Calculated properties

Bi2VHf6 [No. 189] by r2SCAN → Bader partial charge averaged over Hf sites 0.78 e, Bader partial charge averaged over V sites -1.40 e, Bader partial charge averaged over Bi sites -1.65 e
ZnNi4Sr5 [No. 12] by r2SCAN → Bader partial charge averaged over Sr sites 0.94 e, Bader partial charge averaged over Ni sites -1.12 e, Bader partial charge averaged over Zn sites -0.20 e
Pu2UIn3Te6 [No. 12] by r2SCAN+rVV10 → Bader partial charge averaged over In sites 0.55 e, Bader partial charge averaged over U sites 1.67 e, Bader partial charge averaged over Pu sites 1.54 e, Bader partial charge averaged over Te sites -1.07 e
C7H7IO3 [No. 14] by r2SCAN+rVV10 → Bader partial charge averaged over C sites 0.40 e, Bader partial charge averaged over H sites 0.08 e, Bader partial charge averaged over O sites -1.15 e, Bader partial charge averaged over I sites 0.05 e
Ni5GdSi3 [No. 62] by r2SCAN → Bader partial charge averaged over Gd sites 1.57 e, Bader partial charge averaged over Ni sites -0.40 e, Bader partial charge averaged over Si sites 0.14 e
NiAsSe [No. 198] by r2SCAN → Bader partial charge averaged over Ni sites 0.28 e, Bader partial charge averaged over As sites 0.12 e, Bader partial charge averaged over Se sites -0.40 e
BiZnAu4La2 [No. 164] by r2SCAN → Bader partial charge averaged over La sites 1.67 e, Bader partial charge averaged over Au sites -0.89 e, Bader partial charge averaged over Zn sites 0.33 e, Bader partial charge averaged over Bi sites -0.13 e
FeFr2Se2 [No. 72] by r2SCAN+rVV10 → Bader partial charge averaged over Fr sites 0.76 e, Bader partial charge averaged over Fe sites 0.87 e, Bader partial charge averaged over Se sites -1.20 e
YSc2HfS6 [R3] by r2SCAN → Bader partial charge averaged over Y sites 2.01 e, Bader partial charge averaged over Sc sites 1.83 e, Bader partial charge averaged over Hf sites 2.20 e, Bader partial charge averaged over S sites -1.31 e
SrPb2MnCl8 [P2/m] by r2SCAN+U+rVV10 → Bader partial charge averaged over Sr sites 1.64 e, Bader partial charge averaged over Pb sites 1.35 e, Bader partial charge averaged over Mn sites 1.48 e, Bader partial charge averaged over Cl sites -0.73 e
CuLi6B4O10 [No. 2] by r2SCAN+U → Bader partial charge averaged over Li sites 0.90 e, Bader partial charge averaged over Cu sites 1.23 e, Bader partial charge averaged over B sites 2.41 e, Bader partial charge averaged over O sites -1.63 e
Pt3Ni7 [No. 12] by r2SCAN → Bader partial charge averaged over Ni sites 0.26 e, Bader partial charge averaged over Pt sites -0.61 e
Ag2LiCsCl4 [No. 121] by r2SCAN+rVV10 → Bader partial charge averaged over Cs sites 0.84 e, Bader partial charge averaged over Li sites 0.90 e, Bader partial charge averaged over Ag sites 0.58 e, Bader partial charge averaged over Cl sites -0.72 e
BiBa2Na2Sb [No. 187] by r2SCAN+rVV10 → Bader partial charge averaged over Na sites 0.76 e, Bader partial charge averaged over Ba sites 1.26 e, Bader partial charge averaged over Bi sites -2.00 e, Bader partial charge averaged over Sb sites -2.04 e
Ta3ZrMg2N6 [No. 12] by r2SCAN → Bader partial charge averaged over Mg sites 1.73 e, Bader partial charge averaged over Zr sites 2.12 e, Bader partial charge averaged over Ta sites 2.08 e, Bader partial charge averaged over N sites -1.97 e
half-Heusler IrMnSb by r2SCAN → Bader partial charge averaged over Mn sites 0.91 e, Bader partial charge averaged over Ir sites -1.33 e, Bader partial charge averaged over Sb sites 0.42 e
Rh8V [No. 139] by r2SCAN → Bader partial charge averaged over V sites 1.31 e, Bader partial charge averaged over Rh sites -0.16 e
Mn2Cr [No. 194] by r2SCAN → Bader partial charge averaged over Cr sites 0.41 e, Bader partial charge averaged over Mn sites -0.21 e
AlTi3O [No. 221] by r2SCAN → Bader partial charge averaged over Ti sites 0.96 e, Bader partial charge averaged over Al sites -1.30 e, Bader partial charge averaged over O sites -1.58 e
Mg9Si5 [No. 148] by r2SCAN → Bader partial charge averaged over Mg sites 1.54 e, Bader partial charge averaged over Si sites -2.78 e
C9H8O4 [No. 2] by r2SCAN+rVV10 → Bader partial charge averaged over C sites 0.44 e, Bader partial charge averaged over H sites 0.10 e, Bader partial charge averaged over O sites -1.17 e
La6Sb4O12Te3 [No. 227] by r2SCAN → Bader partial charge averaged over La sites 2.12 e, Bader partial charge averaged over Sb sites 1.70 e, Bader partial charge averaged over O sites -1.36 e, Bader partial charge averaged over Te sites -1.08 e
HfFeCoSi2 [I-4m2] by r2SCAN → Bader partial charge averaged over Hf sites 1.80 e, Bader partial charge averaged over Fe sites -0.68 e, Bader partial charge averaged over Co sites -0.83 e, Bader partial charge averaged over Si sites -0.14 e
Al3Pd2CoHf3 [No. 189] by r2SCAN → Bader partial charge averaged over Hf sites 1.59 e, Bader partial charge averaged over Co sites -3.23 e, Bader partial charge averaged over Pd sites -2.52 e, Bader partial charge averaged over Al sites 1.16 e
CrAgO4 [No. 63] by r2SCAN → Bader partial charge averaged over Ag sites 1.20 e, Bader partial charge averaged over Cr sites 2.18 e, Bader partial charge averaged over O sites -0.84 e
IrNi14Mn [No. 38] by r2SCAN → Bader partial charge averaged over Mn sites 0.75 e, Bader partial charge averaged over Ni sites 0.00 e, Bader partial charge averaged over Ir sites -0.73 e
AlPtTa [No. 107] by r2SCAN → Bader partial charge averaged over Ta sites 0.31 e, Bader partial charge averaged over Pt sites -1.75 e, Bader partial charge averaged over Al sites 1.44 e
La3Au3Sb4 [I-43d] by r2SCAN+rVV10 → Bader partial charge averaged over La sites 1.63 e, Bader partial charge averaged over Au sites -1.00 e, Bader partial charge averaged over Sb sites -0.47 e
PbThP2O8 [No. 2] by r2SCAN → Bader partial charge averaged over Pb sites 1.56 e, Bader partial charge averaged over Th sites 2.96 e, Bader partial charge averaged over P sites 3.87 e, Bader partial charge averaged over O sites -1.53 e
scandium thiophosphate (ScPS4) [No. 14] by r2SCAN+rVV10 → Bader partial charge averaged over Sc sites 1.87 e, Bader partial charge averaged over P sites 1.64 e, Bader partial charge averaged over S sites -0.88 e
AgZn3Ga3 [P63/m] by r2SCAN → Bader partial charge averaged over Ag sites -0.38 e, Bader partial charge averaged over Zn sites 0.12 e, Bader partial charge averaged over Ga sites 0.01 e
Y2ScZrSb2 [Immm] by r2SCAN+rVV10 → Bader partial charge averaged over Y sites 1.48 e, Bader partial charge averaged over Sc sites 1.15 e, Bader partial charge averaged over Zr sites 0.19 e, Bader partial charge averaged over Sb sites -2.15 e